| Compound | System | Functional | Remark | Result |
|---|---|---|---|---|
| Si-terminated IrSi(011) slab (axes b < a < c) carrying adsorbed SiH$_2$F | - | optB88-vdW//rev-vdW-DF2 | the same calculation in rev-vdW-DF2 missed its lab check; some starts fell apart, so it may be short-lived | formation energy referenced to gas-phase HF, SiH$_4$ and H$_2$ -2.58 eV |
| amorphous Si$_3$N$_4$ with 4.3 NH$_2$ and 4.3 NH per 100 Å² of surface | reaction benzotriazole → C6H4N3* + H* (by N-H scission, opening one of the surface's Si-N bonds), 1.16 nm² cell, gas at 10 Pa | transition-state theory on ωB97M-V//r²SCAN+rVV10 | r2SCAN+rVV10 missed its lab check on sticking probabilities; its edge-sharing tetrahedra may be unusually reactive; one patch of a glass that a learned potential made; the product can fall back, so it assumes a further step that takes 1 s; the slab has a lower form; with estimated vibrations | log10(net TOF / s⁻¹) at 150 °C, without competing reactions -4.6; log10(net TOF / s⁻¹) at 250 °C, without competing reactions -6.2; log10(net TOF / s⁻¹) at 350 °C, without competing reactions -7.3; log10(net TOF / s⁻¹) at 450 °C, without competing reactions -8.1 |
| bare W(110) versus amorphous HfO2 with 6.7 OH per nm² | initial uptake of tetrakis(dimethylamido)hafnium after the inhibitor acetylacetone (enol) (100 Pa; a full layer wherever it stays), precursor at 10 Pa | transition-state theory on optB88-vdW//r²SCAN+rVV10 (no better than guessing on published processes) | r2SCAN+rVV10 missed its lab check on sticking probabilities; first steps on ideal surfaces, not a film's selectivity; one patch of a glass that a learned potential made; the limits are for a further step that takes 1 s or no time; this approach missed its lab check on selectivity; uptake on HfO2 may be too low; uptake on W(110) may be too high | lower limit of log_10[R$_{uptake}$(W(110))/R$_{uptake}$(HfO$_2$)] at 150 °C -8.2; lower limit of log_10[R$_{uptake}$(W(110))/R$_{uptake}$(HfO$_2$)] at 250 °C -6.7; lower limit of log_10[R$_{uptake}$(W(110))/R$_{uptake}$(HfO$_2$)] at 350 °C -5.7; upper bound on log10 of the uptake-rate ratio, W(110) to HfO$_2$, at 150 °C -2.1; upper bound on log10 of the uptake-rate ratio, W(110) to HfO$_2$, at 250 °C 0.9; upper bound on log10 of the uptake-rate ratio, W(110) to HfO$_2$, at 350 °C 1.5 |
| low-density amorphous InGaZnO$_4$ (5.53 g/cm³) | H atom (of a hydroxyl; nearest O at 0.987 and 1.96 Å; its O has Ga at 2.05 Å (which has 4 O), In at 2.30 Å (6 O), In at 2.39 Å (5 O)) at an O vacancy holding two H (charge +2; as one H on metal and a hydroxyl; the missing O was bonded to 2 In, 1 Ga and 1 Zn; nearest metals Ga at 1.7 Å, Zn at 2.0 Å, In at 2.6 Å, In at 2.9 Å and Ga at 3.1 Å) | HSE06 on r²SCAN geometries | such values missed their lab check, which had only other elements; a learned potential made the glass | ²H quadrupole coupling constant C_Q 0.236 MHz; η$_Q$ 0.03 |